Cs2BiBr5 (space group Pnma) was studied in r2SCAN shifted to the HSE06 gap + spin-orbit coupling, where its long-wavelength limit of the optical refractive index n∞ equals 2.04, its ion-clamped dielectric constant equals 4.17, its index of refraction n for 589 nm light equals 2.20, its optical anisotropy Δn in the long-wavelength limit equals 0.052, its optical anisotropy Δn (589 nm) equals 0.087 and its reciprocal dispersive power equals 6.7.
Within r2SCAN, SmCuOTe (space group P4/nmm) is found to have a DOS effective mass md* of the conduction band of 3.5 m_e, an effective density of states in the conduction band at 300 K of 1.7e+20 cm⁻³, an E_CB2 − E_CB1 of 0.00 eV, an effective mass of holes of 0.57 m_e, a density of states effective mass of holes of 2.4 m_e and an effective density of states at the valence band edge at 300 K of 9.1e+19 cm⁻³.
the cesium rubidium potassium hydride Cs3RbK2H6 (space group C2/m) was studied in r2SCAN+rVV10 shifted to the HSE06 gap, where its long-wavelength limit of the optical refractive index n∞ equals 1.67, its ion-clamped dielectric constant equals 2.78, its index of refraction n for 589 nm light equals 1.72, its optical anisotropy Δn in the long-wavelength limit equals 0.004, its optical anisotropy Δn (589 nm) equals 0.004 and its reciprocal dispersive power equals 16.
Within r2SCAN, Sc3Cu3Ge2Si (space group P-62m) is found to have a ΔHf of -0.71 eV atom⁻¹.
Within r2SCAN+rVV10, K2UAsS5 (space group Cmc21) is found to have a barycentre of the filled part of the As 4s band referenced to the valence band edge Ev of -10.14 eV, a 4p-projected electron count per As site in the occupied bands of 2.6, a 3p-projected electron count per S site in the occupied bands of 4.6 and a barycentre of the filled part of the S 3p band referenced to the valence band edge Ev of -2.29 eV.
Within HSE06, BaCu2HfSe4 (space group I222) is found to have a calculated band gap Eg of 2.01 eV.
C2H6OSe (space group P-1) was studied in r2SCAN+rVV10, where its electric field gradient Vzz at O equals 19.0 ×10²¹ V/m², its asymmetry parameter of the electric field gradient at O equals 0.15, its size of the O NMR quadrupolar coupling CQ equals 11.8 MHz, its highest O NQR frequency equals 3.52 MHz, its electric field gradient Vzz at Se equals -34.6 ×10²¹ V/m² and its asymmetry parameter of the electric field gradient at Se equals 0.37.
Within r2SCAN+rVV10 shifted to the HSE06 gap, Tl5Br2Cl3 (space group C2/m) is found to have a direct optical absorption onset E_onset at 1 μm⁻¹ of 2.96 eV, a calculated absorption edge offset above Eg of 0.14 eV, a direct optical absorption onset E_onset at 10 μm⁻¹ of 3.69 eV, a direct contribution to the absorption coefficient at 589 nm of 0.00 per μm and an ideal solar conversion efficiency of a 0.5 micron thick PV cell without phonon-assisted absorption of 4.7 %.
Within r2SCAN+rVV10, C3H13Cl2N3OPt (space group P-1) is found to have an average N Bader charge of -1.16 e, an average H Bader charge of 0.24 e, an average Pt Bader charge of 0.65 e, an average C Bader charge of 0.71 e, an average O Bader charge of -1.26 e and an average Cl Bader charge of -0.58 e.
the cesium rhenium hydride Cs3ReH8 (space group I-42m) was studied in r2SCAN, where its DOS effective mass md* of the conduction band equals 3.4 m_e, its effective density of states in the conduction band at 300 K equals 1.5e+20 cm⁻³, its E_CB2 − E_CB1 equals 0.06 eV, its effective mass of holes equals 10 m_e, its density of states effective mass of holes equals 7.8 m_e and its effective density of states at the valence band edge at 300 K equals 5.5e+20 cm⁻³.
Within r2SCAN, Hf2Ti4N3S3 (space group C2/c) is found to have a calculated band gap Eg of 0.00 eV.
Y4CSe3 (space group Cmmm) was studied in r2SCAN, where its electric field gradient Vzz at C equals -0.28 ×10²¹ V/m² and its asymmetry parameter of the electric field gradient at C equals 0.34.
the sodium lithium bismuth bromide NaLi2BiBr6 (space group R3) was studied in r2SCAN+rVV10 shifted to the HSE06 gap, where its long-wavelength limit of the optical refractive index n∞ equals 2.03, its ion-clamped dielectric constant equals 4.13, its index of refraction n for 589 nm light equals 2.12, its optical anisotropy Δn in the long-wavelength limit equals 0.027, its optical anisotropy Δn (589 nm) equals 0.033 and its reciprocal dispersive power equals 16.
Within r2SCAN, the lanthanum yttrium cobalt silicide LaYCo2Si4 (space group Amm2) is found to have a cell volume per atom of 17.0 Å^3/atom.
the barium tin telluride Ba2SnTe3 (space group C2/c) was studied in r2SCAN+rVV10, where its second-order elastic constant C44 equals 7.5 GPa, its second-order elastic constant C55 equals 28.9 GPa, its second-order elastic constant C66 equals 6.5 GPa, its second-order elastic constant C15 equals -13.4 GPa, its second-order elastic constant C25 equals 0.1 GPa and its second-order elastic constant C35 equals 14.0 GPa.
the Ru-Rh-Pt compound RuRhPt2 (space group P4mm) was studied in r2SCAN, where its ⟨V_Bader⟩(Ru) equals 13.0 Å3, its ⟨V_Bader⟩(Rh) equals 13.5 Å3 and its ⟨V_Bader⟩(Pt) equals 15.6 Å3.
C26H18Br2Cl2CuN4O6S2 (space group P-1) was studied in r2SCAN+rVV10, where its 2p-projected electron count per N site in the occupied bands equals 3.5, its barycentre of the filled part of the N 2p band referenced to the valence band edge Ev equals -5.81 eV, its 1s-projected electron count per H site in the occupied bands equals 0.7, its barycentre of the filled part of the H 1s band referenced to the valence band edge Ev equals -6.58 eV, its 3d-projected electron count per Cu site in the occupied bands equals 9.3 and its barycentre of the filled part of the Cu 3d band referenced to the valence band edge Ev equals -2.74 eV.
Within r2SCAN+rVV10, P2S7 (space group P2_1/c) is found to have a DOS effective mass md* of the conduction band of 2.8 m_e, an effective density of states in the conduction band at 300 K of 1.2e+20 cm⁻³, an E_CB2 − E_CB1 of 0.00 eV, an effective mass of holes of 1.8 m_e, a density of states effective mass of holes of 2.8 m_e and an effective density of states at the valence band edge at 300 K of 1.2e+20 cm⁻³.
Within r2SCAN, YCu2GaAl (space group P4/nmm) is found to have an unscreened Drude ħω_p of 5.99 eV, an energy of the lowest plasmon mode of 14.26 eV, a plasmonic figure of merit −ε′/ε″ at 633 nm of 1.0, an opaque-surface solar absorptance α_sol of 34 %, a VLT (10 nm film) of 45 % and a hyperbolic window width of 0.00 eV.
Within r2SCAN, the scandium hafnium phosphide Sc3HfP4 (space group Cmmm) is found to have a ΔHf of -1.66 eV atom⁻¹.
Within r2SCAN+rVV10, PaH3F9 (space group Cc) is found to have a calculated smallest direct gap of 2.03 eV and a calculated band-gap energy (incl. SOC) of 1.79 eV.
NbVCAs (space group P6_3mc) was studied in r2SCAN, where its wavelength of the reflectance dip equals 390 nm and its reflectance at the dip minimum equals 43 %.
the rubidium barium copper hydride Rb2BaCu2H6 (space group C2/m) was studied in r2SCAN, where its m*h,b equals 1.2 m_e, its valence-band hole effective mass at an angle of 9° to c equals 9.7 m_e and its mh* (9° from a*) equals 20 m_e.
Within HSE06, the cobalt gallium aluminum oxide CoGaAlO4 (space group P4_1) is found to have a calculated band gap Eg of 3.63 eV.
Within r2SCAN, CsWF7 (space group Pa-3) is found to have a ΔHf of -3.02 eV atom⁻¹.
Within r2SCAN, the potassium barium iridium oxide KBa2IrO4 (space group I4/mmm) is found to have a distance between the nearest iridium and oxygen atoms of 1.96 Å, a distance between the nearest potassium and oxygen atoms of 2.49 Å and a distance between the nearest barium and oxygen atoms of 2.87 Å.
Bi2O2(C4O4) (space group C2/m) was studied in GW (G0W0 from r2SCAN), where its calculated smallest direct gap equals 4.58 eV, its QP renormalization factor Z_VBM equals 0.78, its quasiparticle renormalization factor Z at the CBM equals 0.79, its calculated band-gap energy (incl. SOC) equals 4.25 eV and its calculated minimum direct band gap with spin-orbit coupling equals 4.53 eV.
Within r2SCAN, the Pt-Cu-Au compound Pt3Cu2Au (space group P-3m1) (remark: metallic, and in good metals electrons carry most of the heat) is found to have a Pugh's ductility index (B/G) of 3.49, a longitudinal wave velocity of 4.13 km s⁻¹, a S-wave velocity VS of 1.88 km s⁻¹, a mean sound speed of 2.12 km s⁻¹, a TD of 258 K and a minimum lattice thermal conductivity κ_min of 0.74 W/(m K).
Within r2SCAN, the Cr-Fe-Pt compound CrFe3Pt12 (space group P4/mmm) is found to have an average Cr Bader charge of 1.17 e, an average Fe Bader charge of 1.05 e and an average Pt Bader charge of -0.36 e.
Within r2SCAN, body-centered tetragonal ZnO is found to have an energy above hull (E_hull) of 33 meV atom⁻¹, a cohesive energy Ec of 3.76 eV atom⁻¹ and a ρ of 5.47 g/cm3. In the lab, ZnO (P63mc) shows a density of 5.61 g/cm³ (bulk). In the lab, ZnO (hexagonal, P63mc) shows a cohesive energy of 724 kJ/mol (atomization energy at 0 K).
Within r2SCAN+U, UP2O7 (space group P1) is found to have an energy above hull (E_hull) of 12 meV atom⁻¹ and a ρ of 4.09 g/cm3.
C16H13ClO3 (space group P-1) was studied in HSE06, where its calculated smallest direct gap equals 3.40 eV and its calculated band-gap energy (incl. SOC) equals 3.30 eV.